First-principles data

non-crystalline In-Ga oxide of metal composition In:Ga = 2:1, 48 In atoms, no defects, quench #6
functional: r2SCAN with semicore states
remark: such values missed their lab check, which had only other elements; a learned potential made the glass
mean absolute ¹¹⁵In quadrupolar coupling constant C_Q over all sites: 222 MHz
mean absolute value of C_Q (e²qQ/h) for ¹¹⁵In in the 20 InO5 polyhedra: 223 MHz
mean absolute value of C_Q (e²qQ/h) for ¹¹⁵In in the 26 InO6 polyhedra: 223 MHz